When F⁻-assisted Ge–Si bond oxidation by H2O2 in water for the Ge(SiH3)(OH)2-SiH3 cluster model of SiGe (stepwise oxidation by 1 molar preassociated etchant with 3 added explicit waters) is calculated with ωB97M-V/SMD//B3LYP-D4 (remark: this method missed its lab check; no saddle was found, so a constrained structure stands in for it), the ΔE_elec of TS1 (Si-F formation) vs. separated reactants is -9.6 kJ mol⁻¹.
When CHC(ads) → C2(ads) + H(ads) on the Rh(111) surface is calculated with optB88-vdW//rev-vdW-DF2 (remark: not checked against measurements), the reaction energy for separately adsorbed reactants and products is 0.60 eV.
We ran HISS on V_O + 2 H near the a-HfO2/a-InGa3Zn2O8 interface (2.5 Å into the a-InGa3Zn2O8 from interface 1) (remark: one site in one model; shallow levels aren't counted; the passivant doesn't stay bonded at the defect; includes a wider rearrangement of the stack) and found that its stable charge state q at E_F = E_V (amorphous InGa3Zn2O8) is 4 e and its thermodynamically stable charge state for E_F at the a-InGa3Zn2O8 CBM is 2 e.
When L12 AlZr3 (J ∥ [001] on (110), single crystal, Fuchs-Sondheimer-type diffuse surfaces with p = 0) is calculated with r2SCAN + a Boltzmann size-effect model (remark: not checked against measurements; its bulk resistivity comes from a calculation that missed its lab check), the line resistivity at 295 K (5 nm CD, aspect ratio 1) is 67.1 micro-ohm cm, the line resistivity at 295 K (10 nm CD, aspect ratio 1) is 50.7 micro-ohm cm and the line resistivity at 295 K (20 nm CD, aspect ratio 1) is 42.9 micro-ohm cm.
When an O atom (bonded to Mo) of intact adsorbed MoO2Cl2 on clean monoclinic ZrO2(-111) surface (coverage 0.75 × 10¹⁴ cm⁻²) is calculated with HSE06 ΔSCF on r2SCAN+rVV10 geometries (remark: its lab check passed, but had no case like this; at best metastable, as a reacted form is lower), the O 1s binding energy (referenced to the vacuum level of the adsorbate-free surface, calibrated to one measured line) is 536.03 eV and the binding energy offset of the oxygen 1s photoemission peak from the substrate's own peak is 0.85 eV.
When Ba-substituted polar orthorhombic HfO2 with Ba on 6.25% of cation sites and 3.12% of the O sites vacant to compensate it ((001) layer biaxially strained by 0%, one Hf30Ba2O62 quasirandom cell, no configurational averaging) is calculated with DFT-PBEsol (remark: not checked against measurements), the mean strain-clamped static permittivity, electronic plus ionic is 23.0, the static relative permittivity ε_r along the film normal at constant strain is 24.3, the mean high-frequency relative permittivity is 5.08, the clamped static relative permittivity along a (long axis) is 21.3, the ε_22(0), electronic plus ionic, at fixed strain is 23.5 and the ε_33^S (static, polar axis c) is 24.3.
We ran DFT (r2SCAN) on an O atom (bonded to 3 In; to 3 In and 1 Zn without the defect; 2.11 Å from the defect) at an O vacancy holding one H (charge -1; as H on metal; the missing O was bonded to 2 In, 1 Ga and 1 Zn; nearest metals Zn at 1.9 Å, Ga at 2.0 Å, In at 2.1 Å, In at 2.4 Å and Ga at 3.4 Å) in amorphous In-Ga-Zn oxide (In:Ga:Zn = 3:1:2) (remark: such values missed their lab check; a learned potential made the glass; it may ionize in a larger cell; metals trap two of the electrons, and in HSE06 such forms are almost never as stable as charge +1) and found that its ¹⁷O C_Q is 3.07 MHz and its EFG asymmetry parameter η is 0.71.
We ran rev-vdW-DF2 on Al(CH3)Br_ad → Al(CH3)_ad + Br_ad on Al-terminated γ-TiAl (110) (remark: this method puts whole depositions too far uphill) and found that its reaction energy for separately adsorbed reactants and products is 0.06 eV.
We ran RPBE + a wind-force scattering model on the jump of one host Sc atom into a neighboring Sc vacancy in ScSi (Cmcm) (3.31 Å jump with fractional vector 0, 0.28, -0.5) (remark: the same calculation in r2SCAN missed its lab check; its sign is often wrong in transition metals) and found that its wind effective valence times resistivity, K, with the current parallel to the atomic jump (negative sign for a wind force along the electron flow) is -128 micro-ohm cm.
When the vapor-phase elimination of atomic I from IrI2 to give IrI is calculated with B2GP-PLYP-D3(BJ)//ωB97X-D3(BJ) (remark: not checked against measurements; includes a large, rough spin-orbit shift), the dissociation energy at 0 K is 2.80 eV.
When an isolated neutral H–Se atom pair (lowest-energy state found, with respect to the isolated atoms) is calculated with scalar-relativistic r2SCAN (remark: not checked against measurements), the interatomic potential at 0.25 Å is 439.2 eV, the interatomic potential at 0.3 Å is 288.0 eV, the interatomic potential at 0.35 Å is 199.3 eV, the interatomic potential at 0.4 Å is 143.9 eV, the interatomic potential at 0.45 Å is 107.0 eV and the interatomic potential at 0.5 Å is 81.00 eV.
We ran DFT (LDA) on ferroelectric orthorhombic (Pca2_1) Hf0.25Zr0.75O2 with 3.12% uncompensated oxygen vacancies (per O site) (0 GPa, Zr24Hf8O62 quasirandom supercell, single configuration) (remark: not checked against measurements) and found that its a-axis lattice parameter is 5.204 angstrom, its lattice parameter b is 5.008 angstrom and its c-axis lattice parameter is 5.001 angstrom.